Simulation summary

We ran r²SCAN on a Li_i center in m-hafnium(IV) oxide (net spin 1 μB at charge 0 and 0 μB at charge -1) (remark: one charge is never the lowest (negative U); one charge would lose its carrier to a band; the host also self-traps holes; such energies were too low in their lab check) and found that its vertical transition energy for radiative hole capture, initial charge state -1 is 3.86 eV.